Calculated properties

stannite Cu₂HgSnSe₄, magnesium substitutional on copper, substitution level 1/8
functional: MACE-MPA-0 (machine-learned potential)
substitution energy: -1.60 eV

Pd5CuIn4 [P4/mmm], (110) surface, 4.5 Å film
functional: PET-MAD-S 1.6 (machine-learned potential)
surface energy: 0.98 J/m2

monoclinic InGa₂PAs₂ [Cm, no. 8], tellurium substitutional on arsenic (next to 3 Ga and 1 In), substitution level 1/12
functional: DFT (r2SCAN)
average nearest-neighbor distance at the 4-coordinate dopant site: 2.749 Å
relative change in mean atomic volume: 2.316 %

rhombohedral Ta₂NbWC₃ [R3m, no. 160]
functional: PET-MAD-S 1.6 (machine-learned potential)
ΔHf: -0.54 eV per atom

trigonal Ta₃NbV₂C₆ [P3m1, no. 156], neutral missing carbon atom (site 1 of 6), 48-atom simulation cell
functional: hybrid DFT (HSE06)
D(E) averaged from about 0.4 eV below to about 0.4 eV above EF: 0.308 states/eV per atom

trigonal MoSi₅C₆ [P3m1, no. 156], neutral missing silicon atom (site 1 of 5), 48-atom simulation cell
functional: DFT (r2SCAN)
mean radial displacement of the defect's first coordination shell (positive outward): 0.293 Å
maximum displacement of a host atom from its unrelaxed position: 0.362 Å

NbW8 [I4/mmm], (100) surface, 9.5 Å film
functional: DFT (r2SCAN)
D(E) averaged from about 0.2 eV below to about 0.2 eV above EF: 0.660 states/eV per atom

monoclinic In₂TeS₄ [C2/m, no. 12]
functional: PET-MAD-S 1.6+D3(BJ) (machine-learned potential)
Voigt–Reuss–Hill shear modulus: 12.59 GPa
E_Hill: 31.67 GPa
highest phonon frequency at q = 0 for the cell used in the calculation: 361.4 cm⁻¹
Poisson's ratio (Voigt–Reuss–Hill average): 0.258